Simulation summary

amorphous HfO$_{2}$ capacitor with Ti$_{3}$AlC(001) electrodes, O atom (bonded to 1 Al at 1.82 Å, 2 Ti at 1.99 to 2.23 Å and 1 Hf at 2.08 Å; 1.0 Å outside the electrode's outer plane) in a stack by PBEsol ΔSCF on r2SCAN geometries (remark: atoms' shifts narrowly missed their lab check; one small model of the interface; the stack's own moments are left out; the shift's zero is unsure by a few tenths of an eV) → O 1s XPS chemical shift referenced to the average binding energy of amorphous HfO$_{2}$ sites 3 to 5.5 Å from the metal -0.25 eV, initial-state O 1s binding-energy shift, referenced to the average in the a-HfO$_{2}$ at 3–5.5 Å from the metal -0.02 eV, ΔBE(O 1s) from final-state screening (vs. a-HfO$_{2}$ average at 3–5.5 Å from the metal) -0.23 eV
reaction Al(iPr-amd)I* → Al(iPr-amd)* + I* on Al/Co-terminated CoAl(110), iPr-amd: N,N'-diisopropylacetamidinate by r2SCAN+rVV10//rev-vdW-DF2 (remark: the same calculation in rev-vdW-DF2 missed its lab check; a bond is so stretched that an adsorbate may be little more than its pieces; the slab's lower magnetic state isn't used) → activation barrier relative to the adsorbed reactant 0.50 eV
pristine AlN (10-10) facet, surface Al atom (bonded to 3 N, and to N of the adsorbate; level with the adsorbate-free surface's top heavy atom; one of 2 alike) beside intact adsorbed SiH(NMe2)3, areal coverage of 1.08 per square nanometer by PBEsol ΔSCF on r2SCAN+rVV10 geometries (remark: its lab check passed, but had no case like this; its calibration, in a metal, may not carry over; at best metastable, as a reacted form is lower) → Al 2p3/2 core ionization energy (relative to the vacuum level of the surface with no adsorbate, calibrated using one experimental peak) 77.87 eV
Ag$_{3}$Al$_{2}$La (space group #191), crystal structure from r2SCAN by r2SCAN meta-GGA → (ρ₀λ)_a, constant mean free path 16.6 ×10⁻¹⁶ Ω m², resistivity–mean free path product for transport along c, constant-λ approximation 11.4 ×10⁻¹⁶ Ω m², ρ$_{0λ}$ from the directionally averaged conductivity in the constant-mean-free-path approximation 14.4 ×10⁻¹⁶ Ω m²
lone Ru adatom on 3% biaxially compressed Cu(110) by RPBE (remark: not checked against measurements; the adatom is metastable, as it's lower once it enters or rearranges the surface) → activation energy for adatom hopping along the easiest direction 0.353 eV, hopping diffusion barrier along the second easiest direction 1.773 eV, E$_{a}$ for exchange with a surface atom 0.168 eV
a 2-atom Mo cluster on α-cristobalite SiO2(101) with 4.9 F per nm², lowest form found, unreacted with the surface by r2SCAN+rVV10 (remark: this method missed its lab check; rests on an intact structure that is metastable against reacting with the surface) → binding energy per atom relative to isolated adatoms (positive = bound) 1.28 eV, E$_{detach}$ (one atom to an isolated adatom) 2.55 eV
N occupying the oxygen site in a-Ga$_{2}$O$_{3}$, relative to half a molecule each of N$_{2}$ and O$_{2}$, electron chemical potential at the CBM, O site originally bonded to Ga at 1.81, 1.89 and 1.90 Å by HSE06 hybrid DFT (remark: a learned potential made the glass; not checked against measurements, and a related check on crystals missed; one site in one model) → E$_{form}$, charge state +1 6.05 eV, E$_{form}$, charge state -1 3.32 eV
polar orthorhombic (Pca21) Hf0.5Zr0.5O2 with Gd on 6.25% of the cation sites and compensating vacancies on 1.56% of the O sites, (001) film at -2% biaxial strain, one quasi-random Hf15Zr15Gd2O63 cell by r2SCAN+rVV10 → volume per cation site 33.05 Å3, mean anion polar displacement (fluorite reference) 0.287 angstrom, mean biaxial stress (tension positive) -9.6 GPa
reaction Rh(acac)(cod)* + O* → Rh(cyclo[CH2CH2CHCHCH2CHCHCH])(acac)* + OH* on Rh(111), acac: acetylacetonate, cod: 1,5-cyclooctadiene by harmonic transition-state theory on r2SCAN+rVV10//rev-vdW-DF2 (remark: the same calculation in rev-vdW-DF2 missed its lab check on barriers; the slab's lower magnetic state isn't used) → common logarithm of the rate constant of the forward reaction in s⁻¹ per site, at 200 °C and unit coverages -3.0, common logarithm of the rate constant of the forward reaction in s⁻¹ per site, at 300 °C and unit coverages -0.2, common logarithm of the rate constant of the forward reaction in s⁻¹ per site, at 400 °C and unit coverages 1.9, log10 of the backward rate constant in site⁻¹ s⁻¹ at 300 °C and unit coverages -2.4
a-InZnO (In:Zn = 1:1), O atom (bonded to 2 In and 2 Zn at 1.98 to 2.16 Å), defect-free quenched configuration #2 by r2SCAN with semicore states (remark: such values missed their lab check; a learned potential made the glass) → ¹⁷O C_Q 1.70 MHz
one Ta atom on free-standing pristine monolayer InSe by HSE06+rVV10 on r2SCAN+rVV10 geometries (remark: the same calculation in r2SCAN+rVV10 missed its lab check; the atom pulls one of the sheet's from its place; a lower state that displaces an atom of the sheet isn't counted) → maximum binding energy over all sites, relative to the free atom (positive = bound) 4.34 eV
interstitial Ti inside the layer in free-standing monolayer 2H-MoTe2 by HSE06 hybrid DFT (remark: such values missed their lab check) → E(+/0) - E$_{VBM}$ 0.00 eV, E$_{CBM}$ - E(+/0) 1.57 eV, absolute (+1/0) transition level (vacuum level = 0) -5.22 eV, E(0/-) - E$_{VBM}$ 1.27 eV, E$_{CBM}$ - E(0/-) 0.30 eV, absolute (0/-1) transition level (vacuum level = 0) -3.95 eV
monoclinic (P21/c) Hf0.5Zr0.5O2 with Sc on 6.25% of the cation sites and compensating vacancies on 1.56% of the O sites, clamped to the polar phase's (001) plane at +1% biaxial strain, in its own lowest orientation, one quasi-random Hf15Zr15Sc2O63 cell by HSE06 on r2SCAN+rVV10 geometries (remark: not checked against measurements) → film energy relative to the polar orthorhombic phase (Pca2_1) film -58.4 meV per formula unit
amorphous InGaZnO_x (In/Ga/Zn molar ratio 10/1/1), Ga atom (bonded to 5 O; 3.07 Å from the defect) at interstitial H (charge -1; as H on metal; nearest metals In at 1.8 Å, In at 1.9 Å, Ga at 3.1 Å, Ga at 3.3 Å and In at 3.3 Å) by r2SCAN meta-GGA (remark: not checked against measurements; a learned potential made the glass; usually not the lowest form at this charge; includes a lasting rearrangement of the glass; without the cell's charged background, about 0.2 eV higher per unit of positive charge; with the core hole its sign may differ) → ΔE$_{B}$(Ga 1s, initial state) with respect to the pristine-film Ga average 0.07 eV, ΔE$_{B}$(Ga 1s, initial state) with respect to the same site in the defect-free cell 0.41 eV
aqueous [Ti(OH)(H2O)5]³⁺, octahedral, singlet by B3LYP-D4/C-PCM with no outer waters → largest harmonic wavenumber 3791 cm^-1
pair of neutral Se and Hg atoms in vacuum, b = 0 trajectory on the lowest electronic state found, as a function of relative translational energy by scalar-relativistic MP2 (remark: not checked against measurements) → r$_{min}$ at 1 eV 2.019 angstrom, r$_{min}$ at 3 eV 1.877 angstrom, r$_{min}$ at 10 eV 1.668 angstrom, r$_{min}$ at 30 eV 1.440 angstrom, r$_{min}$ at 100 eV 1.175 angstrom, r$_{min}$ at 300 eV 0.942 angstrom
amorphous InGaZnO$_{4}$, In atom (neighbours O at 2.00, 2.05, 2.09 and 2.21 Å; nearest metal Zn at 2.96 Å; 2.36 Å from the defect) at an O vacancy (charge +2; the missing O was bonded to 3 In and 1 Zn; nearest metals In at 2.2 Å, Zn at 2.3 Å, In at 2.4 Å, In at 2.6 Å and Ga at 3.1 Å) by HSE06 ΔSCF on r2SCAN geometries (remark: not checked against measurements; a learned potential made the glass; without the cell's charged background, about 0.2 eV higher per unit of positive charge) → In 3d core-level binding energy shift relative to the In average in the defect-free film 0.74 eV
formation of the WFCl⁺/Cl⁻ ion pair in electron collisions with free WFCl$_{2}$ molecules by ωB97M-V//ωB97X-D3(BJ) (remark: not checked against measurements) → thermodynamic threshold energy at 0 K 8.97 eV
gas-phase negative ion formation via e⁻ + GeHBr$_{3}$ → GeBr$_{3}$⁻ + H by r2SCAN-D4//ωB97X-D3(BJ) (remark: not checked against measurements) → thermodynamic threshold energy at 0 K -0.73 eV
pentatitanium trisilicide (space group #193), Ni$_{\mathrm{Si}}$ defect, rich limits from the elemental reference phases or the onset of spontaneous vacancy formation, neglecting secondary compound phases by RPBE on r2SCAN geometries (remark: not checked against measurements; a lower electronic state may exist) → dissolution energy of Ni from bulk Ni (Ti-rich) -0.44 eV, dissolution energy of Ni from bulk Ni (Si-rich) 1.56 eV
CpH(ads) on Ir(211) by RPBE//rev-vdW-DF2 (remark: the same calculation in rev-vdW-DF2 missed its lab check on binding energies) → harmonic ΔG$_{ads}$ at 200 °C, 10 Pa -0.69 eV, harmonic ΔG$_{ads}$ at 300 °C, 10 Pa -0.41 eV, harmonic ΔG$_{ads}$ at 400 °C, 10 Pa -0.13 eV
amorphous Si3N4 with 4.3 NH2 and 4.3 NH per nm², reaction N-H* + Si2Cl6 → N-Si(SiCl3)Cl2* + HCl, 1.16 nm² cell, gas at 10 Pa by transition-state theory on rev-vdW-DF2//r2SCAN+rVV10 (remark: this method missed its lab check on sticking probabilities; its edge-sharing tetrahedra may be unusually reactive; one patch of a glass that a learned potential made; the slab has a lower form) → log10 of the reaction probability at 250 °C -2.5
a 5-layer stack of BN in Ab Ba Cb Ba Ab stacking, sites lettered from the bottom, anions in capitals by optB86b-vdW (remark: not checked against measurements) → V_2 − V_1 (mean electrostatic potential at each layer's atoms, layers numbered from the bottom) 19.2 mV, V_3 − V_2 (mean electrostatic potential at each layer's atoms, layers numbered from the bottom) -137.6 mV, V_4 − V_3 (mean electrostatic potential at each layer's atoms, layers numbered from the bottom) 137.6 mV, V_5 − V_4 (mean electrostatic potential at each layer's atoms, layers numbered from the bottom) -19.2 mV
aqueous cleavage of the Si-O bond of Si(C2H5)(OH)2-OSiH3 (a cluster model of a low-k film or a silane's monolayer) by HF2⁻, 3 added explicit waters, c(etchant) = 1 mol/L, along the associative path by ωB97M-V/SMD//B3LYP-D4 (remark: this method missed its lab check; a lower path may exist) → gas-phase electronic contribution to the activation free energy at 25 °C -107.5 kJ/mol, continuum solvation term of the activation Gibbs energy ΔG‡ at 25 °C 91.6 kJ/mol, zero-point vibrational energy (ZPVE) contribution to the Gibbs energy of activation at 25 °C 16.9 kJ/mol, thermal enthalpy term in the activation free energy at 25 °C -4.6 kJ/mol, −TΔ‡S (25 °C) 64.7 kJ/mol
a free-standing (112) film of 5 cation layers cut from tetragonal (P42/nmc) HfO2, indexed on a 3.6 × 3.6 × 5.2 Å cell, bare, held to its symmetry by one-shot HSE06 on r2SCAN+rVV10 orbitals and geometries (remark: not checked against measurements) → ΔE$_{bulk}$ of the parent phase relative to the m-phase (P21/c) 155.5 meV per cation
hydroxylated (0001) surface of α-Al$_{2}$O$_{3}$ at a bridging OH coverage of 15.3 nm⁻², band of the antisymmetric Mo-O stretch of O bonded to two Al and Mo (mixed with the bend of OH bonded to two Al; skeletal bend at Al bonded to six O; one mode per cell) at the reacting site after the step O-H* + O-MoF5* → (O)2MoF4* + HF (earlier: MoF6 binds at O-H and loses F as HF), 1.4 nm² supercell by DFT (PBEsol) (remark: not checked against measurements; the product may have lower forms; less sure, as it couples to atoms that were held) → IR intensity per cell with the field normal to the surface 27 km/mol
monoclinic zirconia (space group #14), Ir$_{\mathrm{Zr}}$ defect by DD-RSH-CAM → nearest-neighbour distance d$_{NN}$ of Ir (neighbour: O), charge +3 1.89 angstrom, off-center displacement of Ir (charge state +3) 0.13 angstrom, nearest-neighbour distance d$_{NN}$ of Ir (neighbour: O), charge +2 1.85 angstrom, off-center displacement of Ir (charge state +2) 0.30 angstrom, nearest-neighbour distance d$_{NN}$ of Ir (neighbour: O), charge +1 1.90 angstrom, off-center displacement of Ir (charge state +1) 0.26 angstrom
zinc-blende AlAs (space group F-43m), Ge on As's site, charge -1, no free-carrier scattering, 1e20 defects/cm³ by r2SCAN + T-matrix and Boltzmann transport (remark: this method missed its lab check on dopants that give free carriers; the defect's scattering is probably a little low; the change in the bonds probably reaches beyond the atoms calculated) → mean defect scattering rate of 0.5 THz phonons 0.0014 ns⁻¹, mean defect scattering rate of 1 THz phonons 0.024 ns⁻¹, mean defect scattering rate of 1.5 THz phonons 0.13 ns⁻¹, mean defect scattering rate of 2 THz phonons 0.61 ns⁻¹, mean defect scattering rate of 3 THz phonons 15 ns⁻¹, mean defect scattering rate of 4 THz phonons 12 ns⁻¹
H-covered Si$_{0.5}$Ge$_{0.5}$(001)-(2×1) under −2.0% epitaxial strain, commensurate with Si, reaction Ge2H6(g) + H* → GeH3* + GeH4(g) (exchange with a surface group; the molecule's Ge atom gives one of its own H atoms to the leaving group, and takes the surface's) at a surface Si atom, surface cell area 2.36 nm² by transition-state theory on r2SCAN+rVV10 (remark: not checked against measurements; a lower path may exist; one random arrangement of the alloy) → log10(k/s⁻¹) from the adsorbed state at 800 °C 5.2, log10(k/s⁻¹) from the adsorbed state at 1000 °C 6.5
(10-14) FeCl$_{2}$ surface, reaction Fe(PMe3)* + PMe3(g) → Fe(PMe3)2* at a top Fe atom (originally bonded to 5 Cl), surface unit cell of 1.50 nm² by r2SCAN+rVV10 (remark: not checked against measurements) → reaction energy of ligand uptake -0.75 eV
an O vacancy with added H near the interface of amorphous SiO2 on amorphous InGaZnO4 (model 2), 5.7 Å into the amorphous SiO2 from interface 1 by TASK (remark: one site in one model; the same calculation in HSE06 missed its lab check) → Fermi level above the amorphous InGaZnO$_{4}$ VBM at which charge states +1 and 0 have equal formation energy 2.38 eV
4H-silicon carbide, Mo$_{\mathrm{i}}$ migration, path: the lowest for long-range travel within one plane, charge +1 by HSE06 hybrid DFT (remark: a rival form or path lies close; the supercell may bias an open shell's anisotropy; not checked against measurements) → ∂E$_{m}$/∂ε$_{biax}$ in the (001) plane, tensile strain positive -19 meV/%, (∂E$_{m}$/∂ε)_min over orientations, uniaxial stress along [100], tension positive -68 meV/%, max. dE_m/dε over orientations (uniaxial stress ∥ [100], tensile ε > 0) 54 meV/%